Computed values

LAK on r2SCAN geometries run on amorphous InGaZnO4 generated with a cooling rate of 3 K/ps, O atom (bonded to 1 In and 2 Ga; 2.37 Å from the defect) at an O vacancy holding one H (charge -1; as H on metal; the missing O was bonded to 2 In, 1 Ga and 1 Zn; nearest metals Zn at 1.7 Å, Ga at 1.7 Å, In at 2.0 Å, In at 2.3 Å and Zn at 3.2 Å) (remark: such values missed their lab check; a learned potential made the glass; it may ionize in a larger cell; metals trap two of the electrons, and in HSE06 such forms are almost never as stable as charge +1) finished: NQCC C_Q for ¹⁷O = 3.43 MHz